First-principles data

With r2SCAN, we obtain for Al2 Mn1 V1 (space group F-43m, No. 216) (remark: without LO-TO splitting) a highest zone-center phonon frequency of 431 cm⁻¹.
With PBEsol, we obtain for LaY2Cd (space group Pmm2) (remark: without LO-TO splitting) a highest zone-center phonon frequency of 142 cm⁻¹.
Calculations on Mo3 Ti5 (space group P4/mmm, No. 123) with PET-MAD-S 1.6 (machine-learned potential) (remark: without LO-TO splitting) yield a highest zone-center phonon frequency of 285 cm⁻¹.
Calculations on Nb2 Zn1 Zr2 (space group I4/mmm, No. 139) with PET-OMAD-S (machine-learned potential) (remark: without LO-TO splitting) yield a highest zone-center phonon frequency of 205 cm⁻¹.